an O vacancy with extra NH, near the a-SiO2/a-InGaZnO4 interface (0.7 Å from interface 2 on the amorphous InGaZnO4 side) was studied in TASK (remark: one site in one model; shallow levels aren't counted), where its energetically favored charge state with the Fermi level at the top of the valence band of amorphous InGaZnO4 equals 2 e and its stable charge q with the Fermi energy at the amorphous InGaZnO4 conduction-band edge equals 0.00 e.